Computed values

formula & system & method & remark & bond length averaged over the stretching bonds [Å] \\
\hline
α-cristobalite SiO$_2$(101) with a surface NH$_2$ density of 4.9 nm⁻² & band of the Si-N stretch of NH2 bonded to Si (mixed with the motion of the slab's own bonds; 4 modes per cell) at the reacting site after the step N-H* + HfCl4 → N-HfCl3* + HCl, 1.6 nm² per periodic cell & rev-vdW-DF2 & one of several forms of this termination; the product may have lower forms & 1.719 \\